{"compound": "MgS", "space_group": "R3m, #160", "method": "WC", "calculated direct gap E_g,dir [eV]": 3.284}